First-principles data

r2SCAN+SOC predicts that NaBaHgBi (space group F-43m) (remark: doubtful: it includes the strain energy of another functional's geometry) has a formation energy of -0.75 eV/atom.
r2SCAN meta-GGA gives SrCa3Pt2Pd (space group R3m, No. 160) a formation energy of -0.80 eV/atom.
SevenNet-0 (machine-learned potential) gives Mg2Sc2Pt3 (space group R-3m, No. 166) a formation energy of -1.04 eV/atom.
DFT (PBEsol) gives Ag2Cu7 (space group P-31m, No. 162) a formation energy of 0.09 eV/atom.